Calculated properties

a mean-field microkinetic model on optB88-vdW//rev-vdW-DF2 (worse than guessing on published processes) predicts that thermal molybdenum ALD on Mo(111) with allyl(cyclopentadienyl)molybdenum dicarbonyl followed by HCOOH (doses: 10 Pa for 2 s then 100 Pa for 10 s, with 5 s purges) (remark: this model missed its lab check; the precursor already loosens a ligand as it lands; the model has no sink for the precursor's carbon, so any that stays limits growth; saturation is unsure, as dense layers rebuild the surface; no growth of Mo, with solid MoO2 favoured; that may be false, as this functional puts deposition too far uphill) has a net Mo growth per cycle at 100 °C of 0.00 atoms/nm².

a mean-field microkinetic model on rev-vdW-DF2 (worse than guessing on published processes) gives the Mo₅Si₃ film grown by thermal ALD from sequential MoF₅ and SiH₂I₂ exposures, in that order, on Si-terminated Mo₅Si₃(110) (doses: 10 Pa for 2 s then 100 Pa for 10 s, with 5 s purges) (remark: this model missed its lab check; growth from the precursor alone may be false; some by-products' volatility is assumed; saturation is unsure, as dense layers rebuild the surface; by-products leave only because the model's crowding weakens their binding; self-limited growth, off the film's composition; the amount may depend on the film's assumed reach) a net Mo growth per cycle at 300 °C of 1.0 atoms/nm², a net Si growth per cycle at 300 °C of 2.0 atoms/nm², a net Mo growth per cycle at 400 °C of 4.8 atoms/nm² and a net Si growth per cycle at 400 °C of 9.6 atoms/nm².